Simulation summary

Calculations on GaAl₂(PO₄)₃ (C2) with r2SCAN meta-GGA yield an average net Bader charge per Ga atom of 2.08 e, an average net Bader charge per Al atom of 2.60 e, an average net Bader charge per P atom of 3.93 e and an average net Bader charge per O atom of -1.59 e.
Calculations on AgMn₄S₈ (F-43m) with r2SCAN meta-GGA yield an average net Bader charge per Ag atom of 0.48 e, an average net Bader charge per Mn atom of 1.35 e and an average net Bader charge per S atom of -0.74 e.
With r2SCAN meta-GGA, we obtain for TbAu2Al2 (P4/nmm) an average net Bader charge per Tb atom of 1.67 e, an average net Bader charge per Au atom of -2.54 e and an average net Bader charge per Al atom of 1.70 e.
With r2SCAN+rVV10, we obtain for C₁₆H₂₄Cl₂N₂O₄ (P-1) an average net Bader charge per C atom of 0.32 e, an average net Bader charge per H atom of 0.11 e, an average net Bader charge per O atom of -1.22 e, an average net Bader charge per N atom of -1.13 e and an average net Bader charge per Cl atom of -0.29 e.
Calculations on Cu₃Zn₂Ga (Cmmm) with r2SCAN meta-GGA yield an average net Bader charge per Cu atom of -0.18 e, an average net Bader charge per Zn atom of 0.19 e and an average net Bader charge per Ga atom of 0.15 e.
With r2SCAN+rVV10, we obtain for Ba₃S₄I₂ (C2/c) an average net Bader charge per Ba atom of 1.49 e, an average net Bader charge per S atom of -0.75 e and an average net Bader charge per I atom of -0.74 e.
Calculations on RbKSnCl₄ (I4mm) with r2SCAN+rVV10 yield an average net Bader charge per Rb atom of 0.89 e, an average net Bader charge per K atom of 0.89 e, an average net Bader charge per Sn atom of 1.32 e and an average net Bader charge per Cl atom of -0.78 e.
Calculations on SmRhGe (Pnma) with r2SCAN meta-GGA yield an average net Bader charge per Sm atom of 1.50 e, an average net Bader charge per Rh atom of -0.99 e and an average net Bader charge per Ge atom of -0.51 e.
With r2SCAN meta-GGA, we obtain for Pt₃AuB (R-3m) an average net Bader charge per Pt atom of -0.18 e, an average net Bader charge per Au atom of 0.00 e and an average net Bader charge per B atom of 0.54 e.
With r2SCAN+rVV10, we obtain for TeSeO (P2₁/m) an average net Bader charge per Te atom of 1.67 e, an average net Bader charge per Se atom of -0.52 e and an average net Bader charge per O atom of -1.15 e.
Calculations on C10H10Cl2N6O2Zn (P21/m) with r2SCAN+rVV10 yield an average net Bader charge per Zn atom of 1.18 e, an average net Bader charge per C atom of 0.77 e, an average net Bader charge per O atom of -1.25 e, an average net Bader charge per N atom of -1.32 e, an average net Bader charge per H atom of 0.29 e and an average net Bader charge per Cl atom of -0.67 e.
With r2SCAN meta-GGA, we obtain for YbGeF7 (P21) an average net Bader charge per Yb atom of 2.41 e, an average net Bader charge per Ge atom of 2.84 e and an average net Bader charge per F atom of -0.75 e.
With r2SCAN meta-GGA, we obtain for Tl₃Sr₂PaO₆ (C2/m) an average net Bader charge per Tl atom of 0.63 e, an average net Bader charge per Sr atom of 1.59 e, an average net Bader charge per Pa atom of 2.84 e and an average net Bader charge per O atom of -1.32 e.
With r2SCAN+rVV10, we obtain for ZrSnF₆ (Cmme) an average net Bader charge per Zr atom of 2.90 e, an average net Bader charge per Sn atom of 1.70 e and an average net Bader charge per F atom of -0.77 e.
With r2SCAN meta-GGA, we obtain for YSc₂Cu₄Ge₄ (Immm) an average net Bader charge per Y atom of 1.66 e, an average net Bader charge per Sc atom of 1.57 e, an average net Bader charge per Cu atom of -0.25 e and an average net Bader charge per Ge atom of -0.95 e.
With r2SCAN+rVV10, we obtain for Cu₂IBr (I-42d) an average net Bader charge per Cu atom of 0.45 e, an average net Bader charge per I atom of -0.36 e and an average net Bader charge per Br atom of -0.54 e.
With r2SCAN+rVV10, we obtain for Cs₂AgGdCl₆ (Fm-3m) an average net Bader charge per Cs atom of 0.89 e, an average net Bader charge per Ag atom of 0.65 e, an average net Bader charge per Gd atom of 2.07 e and an average net Bader charge per Cl atom of -0.75 e.
Calculations on Sc4PdZnAl2 (R-3m) with r2SCAN meta-GGA yield an average net Bader charge per Sc atom of 1.44 e, an average net Bader charge per Pd atom of -1.87 e, an average net Bader charge per Zn atom of -1.19 e and an average net Bader charge per Al atom of -1.35 e.
With r2SCAN meta-GGA, we obtain for LaZnSbO (R-3m) an average net Bader charge per La atom of 1.96 e, an average net Bader charge per Zn atom of 0.37 e, an average net Bader charge per Sb atom of -0.96 e and an average net Bader charge per O atom of -1.38 e.
Calculations on La₃Ag₄Al₂ (C2/m) with r2SCAN meta-GGA yield an average net Bader charge per La atom of 1.42 e, an average net Bader charge per Ag atom of -1.18 e and an average net Bader charge per Al atom of 0.23 e.
With r2SCAN meta-GGA, we obtain for Ti₃CoZn (P2₁/m) an average net Bader charge per Ti atom of 0.89 e, an average net Bader charge per Co atom of -1.73 e and an average net Bader charge per Zn atom of -0.94 e.
Calculations on C₁₅H₁₆N₂O₅S (P-1) with r2SCAN+rVV10 yield an average net Bader charge per C atom of 0.46 e, an average net Bader charge per H atom of 0.08 e, an average net Bader charge per O atom of -1.19 e, an average net Bader charge per N atom of -1.29 e and an average net Bader charge per S atom of 0.36 e.
Calculations on CaGaAl (P6₃mc) with r2SCAN meta-GGA yield an average net Bader charge per Ca atom of 1.30 e, an average net Bader charge per Ga atom of -1.65 e and an average net Bader charge per Al atom of 0.34 e.
Calculations on Sr₄Ni (Cmce) with r2SCAN+rVV10 yield an average net Bader charge per Sr atom of 0.65 e and an average net Bader charge per Ni atom of -2.58 e.